First-principles data

Compound  System  Theory  Remark  Minimum adsorbate–surface Co–Si distance [Å]  Minimum Co-Co bond length between adsorbate and surface [Å]  Minimum adsorbate–surface C–Co distance [Å]  Minimum adsorbate–surface O–Si distance [Å]  d_max(Co-C) within the adsorbate [Å]  d_max(C-O) within the adsorbate [Å]
Co(CO)₄ on Co/Si-terminated CoSi(100) in the presence of preadsorbed chlorine (6.8 × 10¹⁴ atoms/cm²)  slab cell with a surface area of 1.17 nm²  rev-vdW-DF2  the surface itself rearranges; the layer rearranges into a higher form than its reference, and a lower one may exist; a pose with a barely broken bond is lower; an adsorbed state may be short-lived; it may split as it lands  2.37  2.60  1.82  1.79  2.07  1.26